At the r²SCAN with semicore states level, an O atom (bonded to 3 In and 1 Zn at 2.01 to 2.32 Å) in InGaZnO$_{4}$ (amorphous, low density, 5.53 g/cm³) (defect-free, quenched sample 5) (remark: such values missed their lab check; a learned potential made the glass) shows a quadrupole coupling C_Q of ¹⁷O of -2.37 MHz.